DFT results

* Ti2Nb2CrN5 (R-3m), R-3m-type order, 14% pairs of dissimilar atoms: DFT (PBEsol) formation enthalpy -1.3 eV atom⁻¹
* Ir7Ag (Fmm2): PET-OMat-S (machine-learned potential) formation enthalpy 0.2 eV atom⁻¹
* La2Bi4O9 (C2): DFT (PBEsol) formation enthalpy -2.0 eV atom⁻¹
* ordered Sn0.5Si1.5O3 (R3), R3-type order, 50% pairs of dissimilar atoms: vdW-DF-cx (remark: doubtful: it includes the strain energy of another functional's geometry) formation enthalpy -1.9 eV atom⁻¹
* Fe3Co3PdNi5 (Pmm2): r2SCAN meta-GGA (remark: doubtful: it includes the strain energy of another functional's geometry) formation enthalpy -0.1 eV atom⁻¹
* InAlTeS2 (Cm): DFT-LDA (remark: doubtful: it includes the strain energy of another functional's geometry) formation enthalpy -0.6 eV atom⁻¹
* ordered NiBr0.5Cl1.5 (P-1), P-1-type order, 50% pairs of dissimilar atoms: rVV10 (remark: doubtful: it relaxed to a cell whose proportions differ from the given one's by over 8%) formation enthalpy -0.6 eV atom⁻¹
* Hf2Pt3Ni3 (Pmmm): optB88-vdW (remark: doubtful: it includes the strain energy of another functional's geometry) formation enthalpy -0.8 eV atom⁻¹
* VCo2PdN (P4/mmm): DFT (PBEsol) formation enthalpy -0.3 eV atom⁻¹
* ordered Zr0.5Ti0.5S1.5Se0.5 (Cm): SCAN+rVV10 (remark: doubtful: it includes the strain energy of another functional's geometry) formation enthalpy -1.6 eV atom⁻¹
* A15 V3Ge (Pm-3n): RPA@r2SCAN formation enthalpy -0.4 eV atom⁻¹; vs experiment: formation enthalpy = -141.2 kJ/mol (cubic, 298 K)
* SrCaZnP2 (Cmc21): PET-OMat-S+D3(BJ) (machine-learned potential) formation enthalpy -1.0 eV atom⁻¹
* MnFe6Al5 (Cmmm): DFT (PBEsol) formation enthalpy -0.3 eV atom⁻¹
* Cu4FeSi2S7 (C2): r2SCAN meta-GGA (remark: not the ground state) formation enthalpy -0.6 eV atom⁻¹
* Ta5VCoSb (Pmm2): HSE06 hybrid DFT (remark: doubtful) formation enthalpy -0.1 eV atom⁻¹
* ZrSi3 (Pm-3m): DFT-LDA formation enthalpy -0.2 eV atom⁻¹